Relaxed structures from a DFT study of Al on Si's site at the C core of the 30° Shockley partial in SiC (F-43m)

They can include metastable forms and reference structures, such as a clean host or a free molecule. Learned potentials proposed many of the starting structures, and made any amorphous part.

The defect in the dipole's cell (AlC288Si287, charge +1), relaxed in r2SCAN:
576
Lattice="16.4965 -15.1155 0.7512 15.6266 15.1155 -0.6638 0 0 12.3218" pbc="T T T"
C 9.606 7.234 -0.275
Si 20.335 5.354 -0.161
C 20.321 7.226 -0.17
Si 11.402 7.85 -0.192
Si 22.091 7.863 -0.225
C 11.42 9.751 -0.176
Si 13.264 2.821 -0.089
Si 18.611 2.835 -0.068
C 13.222 4.711 -0.142
C 18.573 4.714 -0.117
Si 14.999 5.336 -0.12
C 14.985 7.225 -0.134
Si 16.764 7.851 -0.129
C 16.769 9.737 -0.108
Si 13.219 10.368 -0.115
Si 18.548 10.364 -0.125
C 18.565 12.246 -0.076
Si 11.66 0.289 0.036
Si 16.939 0.313 0.046
C 16.856 2.197 -0.045
C 13.261 12.264 -0.049
Si 15.068 12.896 -0.027
Si 15.266 -2.203 0.143
C 10.006 -0.392 0.06
C 15.184 -0.319 0.06
C 13.506 -2.836 0.171
Si 9.992 -2.236 0.226
Si 20.643 -2.197 0.195
C 22.52 -5.331 0.321
C 24.324 -2.76 0.342
Si 8.255 -4.808 0.367
Si 24.313 -4.697 0.39
C 8.277 -2.997 0.36
C 6.464 -5.396 0.454
Si 4.709 -2.231 0.549
Si 26.156 -2.21 0.616
C 4.712 -0.335 0.644
Si 3.038 0.321 0.733
C 31.674 -0.322 0.836
C 26.325 -0.302 0.861
Si 29.93 0.322 0.878
C 3.229 2.212 0.907
Si 5.061 2.814 0.971
Si 26.557 2.913 1.113
C 5.096 4.714 1.055
Si 24.768 0.518 1.195
C 26.55 4.767 1.16
Si 6.904 5.317 1.187
Si 8.706 7.864 1.241
C 7.309 -0.537 1.256
C 8.765 2.238 1.283
C 24.782 2.31 1.26
C 10.531 4.715 1.326
Si 22.994 5.389 1.292
C 22.987 7.248 1.299
Si 10.541 2.812 1.372
Si 21.258 2.861 1.415
C 15.902 4.71 1.43
C 21.237 4.732 1.373
Si 12.31 5.335 1.38
Si 17.671 5.341 1.421
C 12.305 7.231 1.362
C 17.655 7.222 1.408
Si 14.091 7.851 1.402
Si 19.428 7.852 1.38
C 14.103 9.744 1.425
C 19.426 9.726 1.397
Si 15.892 10.369 1.442
C 14.18 2.194 1.476
C 19.519 2.206 1.479
Si 15.944 2.825 1.48
C 15.929 12.259 1.501
Si 17.722 12.894 1.49
C 12.527 -0.327 1.627
C 17.862 -0.317 1.601
C 23.21 -0.282 1.61
Al 9.009 0.279 1.607
Si 14.273 0.308 1.59
Si 19.608 0.325 1.579
C 14.4 -12.901 1.681
Si 16.192 -12.269 1.663
C 16.232 -10.38 1.726
Si 18.023 -9.754 1.739
Si 16.222 -4.717 1.742
C 16.181 -2.832 1.695
Si 12.605 -2.207 1.711
Si 17.946 -2.203 1.694
Si 12.701 -9.727 1.771
C 12.694 -7.856 1.794
C 18.034 -7.862 1.765
Si 14.47 -7.226 1.764
Si 19.823 -7.24 1.802
C 14.45 -5.346 1.754
C 19.817 -5.342 1.786
Si 10.888 -4.726 1.817
Si 21.602 -4.717 1.835
C 10.856 -2.853 1.786
C 21.578 -2.812 1.778
Si 7.354 -2.293 1.837
Si 23.363 -2.187 1.821
C 23.412 -7.882 1.919
Si 9.138 -7.241 1.895
C 9.126 -5.382 1.909
C 25.216 -5.331 1.966
Si 5.573 -4.765 2.009
C 5.581 -2.907 2.04
Si 27.021 -4.736 2.103
Si 5.798 0.261 2.096
C 27.053 -2.826 2.169
Si 28.877 -2.22 2.246
C 2.181 -0.327 2.271
Si 0.442 0.316 2.317
C 28.99 -0.317 2.392
Si 27.278 0.364 2.461
C 5.981 2.152 2.499
C 27.379 2.239 2.632
Si 25.668 5.389 2.725
Si 7.818 2.75 2.757
Si 23.871 2.924 2.826
C 7.805 4.679 2.771
C 23.89 4.768 2.815
Si 9.603 5.316 2.838
C 9.606 7.231 2.808
C 13.217 4.706 2.939
Si 20.335 5.357 2.92
C 14.985 7.224 2.946
C 20.323 7.23 2.91
Si 11.4 7.851 2.888
Si 22.093 7.87 2.852
C 11.415 9.756 2.904
C 11.475 2.179 2.962
C 16.857 2.197 3.032
C 22.157 2.233 2.959
Si 13.253 2.813 2.991
Si 18.61 2.836 3.011
C 18.573 4.716 2.961
Si 14.996 5.333 2.961
Si 16.765 7.851 2.952
C 16.775 9.74 2.972
Si 13.215 10.369 2.965
Si 18.558 10.367 2.954
C 13.251 12.267 3.03
C 18.596 12.257 3.003
C 15.198 -0.321 3.135
C 20.522 -0.309 3.147
Si 16.944 0.312 3.121
Si 22.236 0.37 3.09
Si 15.056 12.896 3.052
C 17.056 -12.904 3.193
Si 13.544 -12.253 3.241
Si 18.859 -12.277 3.207
C 13.515 -2.842 3.25
Si 15.271 -2.205 3.222
Si 11.575 0.287 3.15
C 13.568 -10.373 3.297
C 18.904 -10.384 3.281
Si 20.704 -9.768 3.337
Si 15.354 -9.744 3.276
C 15.357 -7.86 3.3
Si 11.805 -7.231 3.347
Si 17.139 -7.233 3.302
C 11.788 -5.361 3.342
C 17.125 -5.345 3.291
Si 13.553 -4.721 3.295
Si 18.904 -4.721 3.309
C 18.865 -2.83 3.258
Si 9.953 -2.218 3.335
Si 20.636 -2.201 3.28
C 9.839 -0.381 3.307
C 10.033 -7.871 3.407
C 20.72 -7.867 3.356
Si 22.514 -7.248 3.434
C 22.517 -5.334 3.405
C 24.317 -2.768 3.43
C 6.456 -5.379 3.534
Si 8.219 -4.729 3.452
Si 24.311 -4.704 3.475
C 8.18 -2.823 3.454
Si 4.77 -2.246 3.619
Si 26.147 -2.211 3.701
C 4.942 -0.353 3.708
Si 3.15 0.3 3.799
C 26.295 -0.297 3.939
C 31.638 -0.322 3.914
Si 29.9 0.325 3.962
C 3.258 2.196 3.982
Si 5.077 2.804 4.039
C 5.101 4.707 4.13
Si 26.548 2.913 4.209
C 26.546 4.767 4.246
Si 6.904 5.316 4.267
Si 8.706 7.863 4.323
Si 24.751 0.52 4.362
C 8.752 2.12 4.41
C 24.771 2.313 4.353
C 10.515 4.691 4.41
Si 22.989 5.391 4.373
C 12.299 7.223 4.441
C 22.985 7.249 4.372
Si 10.546 2.786 4.465
Si 21.249 2.86 4.505
C 15.903 4.71 4.51
C 21.233 4.731 4.452
Si 12.305 5.324 4.46
Si 17.672 5.341 4.501
C 17.656 7.222 4.488
Si 14.088 7.848 4.481
Si 19.429 7.852 4.461
C 14.102 9.742 4.502
C 19.427 9.728 4.481
Si 15.892 10.368 4.52
C 14.183 2.193 4.553
C 19.51 2.205 4.558
Si 15.946 2.825 4.558
C 15.93 12.259 4.573
Si 17.723 12.895 4.561
Si 16.185 -12.268 4.744
C 12.551 -0.332 4.682
C 17.846 -0.319 4.678
C 23.183 -0.287 4.683
Si 14.288 0.306 4.655
Si 19.588 0.323 4.662
C 14.389 -12.9 4.763
C 16.228 -10.38 4.807
Si 18.019 -9.752 4.82
C 18.031 -7.862 4.845
Si 14.468 -7.228 4.846
C 14.448 -5.348 4.837
Si 16.22 -4.72 4.824
C 16.177 -2.835 4.777
Si 12.612 -2.214 4.781
Si 17.94 -2.205 4.775
Si 8.953 0.246 4.834
Si 12.699 -9.729 4.856
C 12.692 -7.857 4.877
Si 19.821 -7.241 4.883
C 19.814 -5.344 4.867
Si 10.893 -4.741 4.889
Si 21.599 -4.718 4.919
C 10.866 -2.877 4.851
C 21.571 -2.814 4.86
Si 23.354 -2.185 4.909
C 23.412 -7.883 5.002
Si 9.137 -7.246 4.956
C 9.127 -5.388 4.954
C 25.215 -5.333 5.049
Si 5.575 -4.767 5.099
C 5.578 -2.903 5.149
Si 7.343 -2.297 5.1
Si 27.018 -4.73 5.186
C 27.045 -2.817 5.254
Si 28.87 -2.216 5.329
C 2.194 -0.324 5.312
Si 0.447 0.316 5.369
Si 5.727 0.286 5.359
C 28.973 -0.315 5.479
Si 27.25 0.365 5.589
C 5.955 2.175 5.598
C 7.347 -0.493 5.685
C 27.371 2.24 5.721
C 7.805 4.67 5.846
Si 25.658 5.397 5.811
Si 7.801 2.75 5.863
Si 23.864 2.931 5.924
C 23.879 4.782 5.892
Si 9.603 5.314 5.921
C 9.606 7.228 5.888
Si 22.092 7.862 5.932
C 11.5 2.182 6.045
C 22.148 2.227 6.035
C 13.222 4.709 6.019
C 18.572 4.714 6.043
Si 14.999 5.336 6.041
Si 20.334 5.354 6.002
C 14.985 7.224 6.026
C 20.322 7.226 5.99
Si 11.401 7.85 5.967
Si 16.764 7.851 6.032
C 11.418 9.754 5.982
Si 13.217 10.369 6.043
Si 18.549 10.363 6.035
C 16.855 2.196 6.114
Si 13.268 2.821 6.071
Si 18.609 2.834 6.094
C 16.769 9.737 6.052
C 18.567 12.247 6.084
C 13.259 12.266 6.105
Si 15.066 12.896 6.129
C 15.187 -0.321 6.221
C 20.491 -0.308 6.211
Si 11.672 0.294 6.21
Si 16.938 0.311 6.204
Si 22.214 0.351 6.172
C 17.059 -12.905 6.266
Si 13.536 -12.255 6.326
Si 18.863 -12.278 6.28
C 13.508 -2.84 6.333
C 18.857 -2.833 6.337
Si 15.268 -2.206 6.304
C 9.981 -0.367 6.303
C 13.566 -10.375 6.379
C 18.905 -10.386 6.355
Si 20.705 -9.773 6.413
Si 15.351 -9.746 6.358
C 15.356 -7.862 6.381
C 20.72 -7.871 6.435
Si 11.802 -7.229 6.431
Si 17.138 -7.235 6.383
C 11.782 -5.359 6.427
C 17.123 -5.348 6.371
Si 13.55 -4.72 6.378
Si 18.9 -4.723 6.39
Si 9.995 -2.254 6.398
Si 20.624 -2.197 6.358
C 10.024 -7.855 6.488
Si 22.514 -7.249 6.514
C 22.517 -5.335 6.486
Si 8.256 -4.813 6.527
C 8.276 -2.997 6.524
C 24.316 -2.767 6.509
C 6.465 -5.395 6.612
Si 24.31 -4.699 6.556
Si 4.709 -2.234 6.705
Si 26.142 -2.184 6.798
C 4.734 -0.339 6.811
Si 3.05 0.317 6.895
C 31.668 -0.321 6.985
Si 29.922 0.323 7.036
C 26.281 -0.279 7.072
C 3.235 2.209 7.068
Si 5.062 2.815 7.131
C 5.097 4.712 7.216
Si 26.522 2.91 7.295
C 26.545 4.769 7.326
Si 6.905 5.311 7.35
C 7.368 -0.504 7.421
C 24.748 2.352 7.422
Si 8.706 7.863 7.403
C 8.784 2.143 7.476
Si 10.564 2.802 7.545
C 10.524 4.699 7.489
C 21.235 4.732 7.534
Si 12.31 5.33 7.541
Si 22.989 5.399 7.455
C 12.302 7.226 7.521
C 22.985 7.257 7.456
Si 19.431 7.855 7.541
C 14.183 2.194 7.638
C 19.514 2.206 7.642
Si 15.948 2.825 7.642
Si 21.257 2.857 7.583
C 15.903 4.711 7.591
Si 17.673 5.342 7.583
C 17.657 7.224 7.569
Si 14.09 7.85 7.562
C 14.102 9.743 7.583
C 19.43 9.731 7.558
Si 15.892 10.369 7.601
Si 17.722 12.894 7.65
C 23.086 -0.309 7.692
Si 9.004 0.264 7.743
Si 19.591 0.322 7.739
Si 24.718 0.535 7.749
C 15.929 12.26 7.658
C 14.396 -12.901 7.84
Si 16.189 -12.27 7.823
C 12.535 -0.328 7.788
C 17.85 -0.319 7.761
Si 14.284 0.308 7.752
C 16.23 -10.382 7.886
Si 18.02 -9.756 7.9
Si 12.695 -9.731 7.936
C 18.031 -7.865 7.925
Si 14.468 -7.229 7.926
C 14.45 -5.35 7.916
C 19.811 -5.348 7.946
Si 16.221 -4.72 7.903
C 10.861 -2.857 7.949
C 16.178 -2.836 7.856
C 21.556 -2.823 7.937
Si 12.613 -2.211 7.873
Si 17.941 -2.206 7.856
C 12.693 -7.859 7.956
Si 19.819 -7.242 7.963
Si 10.892 -4.733 7.98
Si 21.594 -4.718 7.997
Si 7.363 -2.303 8.004
Si 23.329 -2.17 7.966
C 23.414 -7.887 8.081
Si 9.138 -7.241 8.057
C 9.127 -5.38 8.07
C 25.218 -5.332 8.127
Si 5.578 -4.761 8.169
C 5.589 -2.894 8.197
Si 27.023 -4.732 8.263
C 27.061 -2.829 8.329
Si 5.797 0.272 8.271
Si 28.884 -2.218 8.406
C 2.183 -0.326 8.426
Si 0.442 0.316 8.472
C 29.022 -0.32 8.551
Si 27.303 0.336 8.637
C 5.987 2.152 8.662
C 27.377 2.23 8.794
Si 7.821 2.737 8.945
C 7.811 4.664 8.925
Si 25.663 5.397 8.89
Si 23.885 2.961 8.994
C 23.878 4.803 8.979
Si 9.605 5.313 9.002
C 9.606 7.227 8.968
Si 11.401 7.848 9.048
Si 22.094 7.874 9.015
C 11.484 2.182 9.128
C 22.166 2.229 9.12
C 13.219 4.707 9.1
C 18.575 4.717 9.124
Si 14.998 5.335 9.122
Si 20.338 5.358 9.081
C 14.985 7.225 9.107
C 20.324 7.232 9.071
Si 16.766 7.853 9.113
C 16.775 9.741 9.132
C 11.418 9.751 9.063
Si 13.216 10.368 9.125
Si 18.558 10.369 9.116
Si 22.219 0.342 9.235
C 16.86 2.198 9.196
Si 13.262 2.816 9.156
Si 18.613 2.836 9.174
C 13.257 12.264 9.19
C 18.597 12.259 9.163
Si 15.06 12.896 9.212
C 15.206 -0.321 9.298
C 20.495 -0.31 9.307
Si 11.585 0.297 9.301
Si 16.95 0.313 9.286
C 17.057 -12.904 9.351
Si 13.535 -12.258 9.401
Si 18.86 -12.276 9.366
C 18.904 -10.384 9.44
Si 15.352 -9.746 9.437
C 13.519 -2.843 9.411
C 18.858 -2.832 9.42
Si 15.275 -2.206 9.384
Si 20.627 -2.199 9.439
C 9.79 -0.342 9.377
C 13.568 -10.375 9.458
Si 20.704 -9.767 9.497
C 15.357 -7.861 9.461
C 20.72 -7.865 9.516
Si 11.807 -7.231 9.508
Si 17.138 -7.234 9.463
C 11.792 -5.363 9.502
C 17.123 -5.347 9.452
Si 13.555 -4.721 9.457
Si 18.901 -4.722 9.47
Si 9.948 -2.216 9.482
C 10.034 -7.864 9.569
Si 22.515 -7.243 9.592
C 22.521 -5.328 9.562
Si 8.221 -4.729 9.615
Si 24.315 -4.687 9.63
C 8.181 -2.819 9.615
C 24.33 -2.747 9.579
C 6.457 -5.374 9.695
Si 4.769 -2.241 9.784
Si 26.179 -2.193 9.871
C 4.939 -0.349 9.868
Si 3.145 0.303 9.96
C 31.653 -0.324 10.073
Si 29.919 0.321 10.122
Si 24.784 0.533 10.131
C 3.257 2.198 10.142
C 26.424 -0.315 10.171
Si 5.076 2.807 10.207
C 5.102 4.71 10.288
Si 26.547 2.916 10.37
C 26.555 4.775 10.406
Si 6.905 5.32 10.424
C 24.789 2.347 10.507
Si 22.991 5.4 10.536
C 22.985 7.256 10.539
Si 8.706 7.866 10.481
C 8.749 2.128 10.575
Si 10.547 2.789 10.634
C 10.516 4.693 10.571
C 21.236 4.733 10.615
Si 12.306 5.325 10.624
C 12.3 7.223 10.602
C 17.656 7.223 10.649
Si 14.089 7.848 10.643
Si 19.429 7.854 10.623
C 19.427 9.729 10.643
C 14.186 2.196 10.716
C 19.518 2.207 10.724
Si 15.948 2.826 10.721
Si 21.261 2.86 10.656
C 15.904 4.712 10.671
Si 17.673 5.342 10.662
C 14.102 9.742 10.664
Si 15.892 10.368 10.681
C 15.93 12.26 10.735
Si 17.723 12.896 10.724
C 12.552 -0.328 10.826
C 23.218 -0.268 10.807
Si 14.289 0.308 10.811
Si 19.599 0.325 10.825
C 14.396 -12.901 10.92
Si 16.187 -12.267 10.903
C 16.179 -2.833 10.94
Si 12.61 -2.211 10.937
Si 17.944 -2.204 10.939
C 17.855 -0.317 10.851
C 16.23 -10.379 10.967
Si 18.02 -9.751 10.98
Si 12.701 -9.726 11.016
C 12.696 -7.853 11.039
C 18.033 -7.86 11.006
Si 14.47 -7.226 11.007
Si 19.823 -7.238 11.043
C 14.451 -5.346 10.999
C 19.817 -5.341 11.027
Si 10.893 -4.736 11.043
Si 16.222 -4.718 10.985
C 10.864 -2.871 10.996
C 21.579 -2.808 11.015
Si 23.364 -2.155 11.047
Si 8.939 0.253 11.005
Si 9.138 -7.242 11.117
C 9.128 -5.385 11.115
Si 21.604 -4.711 11.075
C 23.413 -7.88 11.155
C 25.217 -5.329 11.205
Si 5.574 -4.765 11.264
Si 27.025 -4.738 11.346
C 5.575 -2.902 11.311
Si 7.338 -2.29 11.269
C 27.064 -2.839 11.417
Si 28.886 -2.217 11.493
C 2.188 -0.324 11.471
Si 0.446 0.316 11.531
Si 5.721 0.29 11.526
C 29.023 -0.319 11.651
Si 27.302 0.345 11.698
C 7.332 -0.494 11.848
C 5.955 2.182 11.759
C 27.391 2.231 11.873
Si 7.807 2.774 12.037
Si 23.893 2.93 12.044
C 7.8 4.692 11.995
Si 25.665 5.402 11.965
C 23.889 4.78 12.058
Si 9.601 5.321 12.082
C 11.499 2.185 12.204
C 22.17 2.24 12.198
Si 22.262 0.373 12.291
C 17.058 -12.904 12.427
Si 18.862 -12.276 12.441
C 20.538 -0.305 12.387
Si 13.545 -12.256 12.482
C 13.572 -10.373 12.539
C 18.906 -10.384 12.515
Si 15.355 -9.744 12.518
C 15.359 -7.859 12.542
Si 17.141 -7.232 12.543
C 17.128 -5.344 12.532
Si 13.549 -4.716 12.538
C 18.87 -2.827 12.5
Si 20.706 -9.771 12.574
C 10.026 -7.851 12.649
C 20.722 -7.868 12.595
Si 11.802 -7.223 12.589
C 11.78 -5.351 12.585
Si 18.907 -4.719 12.55
Si 22.516 -7.247 12.672
